r²SCAN+rVV10 with HSE06 band edges gives Al-site La in ordered AlSb0.75As0.25 (space group P-43m) (ordered phase of the alloy) (remark: a charge may not be stable) a most positive stable charge state of 1 e and a lowest stable charge state of 0.00 e. DD-RSH-CAM gives K on Dy's site in Dy2O3 (space group Ia-3) (on the 8a site with 6 O neighbours at a mean 2.28 Å) (remark: a further charge may be stable) a most positive stable charge state of 0.00 e and a lowest stable charge state of -2 e. HSE predicts that Ca on W's site in 2H-WSe2 (space group P63/mmc) (remark: a further charge may be stable) has a most positive stable charge state of 0.00 e. DD-RSH-CAM predicts that Se-site O in ordered GeSe0.75S0.25 (space group P-1) (ordered compound, not a random alloy, Wyckoff site 2i, 3 × Ge at d_avg = 2.56 Å) (remark: a charge may not be stable; a further charge may be stable) has a most positive stable charge state of 0.00 e and a lowest stable charge state of -2 e. DD-RSH-CAM gives the Ag interstitial in zincblende CdS (remark: a lower state may be missing; this method missed its lab check) a most positive stable charge state of 1 e and a lowest stable charge state of 0.00 e. DD-RSH-CAM predicts that Bi-site Ti in BiSbTe3 (space group P2/m) (ordered phase of the alloy) (remark: a charge may not be stable; this method missed its lab check) has a most positive stable charge state of 0.00 e and a lowest stable charge state of -1 e. HSE predicts that the Mn interstitial in α-Ga2O3 (remark: a lower state may be missing; a further charge may be stable; this method missed its lab check) has a most positive stable charge state of 4 e and a lowest stable charge state of 0.00 e. HSE predicts that the Pt interstitial in As2Se3 (space group C2/m) (remark: a lower state may be missing; this method missed its lab check) has a most positive stable charge state of 2 e and a lowest stable charge state of -2 e.